DFT results

With LDA+U, we obtain for N substituting for O (next to 1 H and 1 S) in H2CoSO5 (space group C2/c) (10% N) a total magnetic moment per cell of 7 μB and a largest atomic spin magnetic moment of 2.970 μB.

Calculations on a neutral Ca vacancy in rhombohedral UCaO4 (cell size N_atoms = 24) with r2SCAN yield a total magnetic moment per cell of 1.999 μB and a largest atomic spin magnetic moment of 0.253 μB.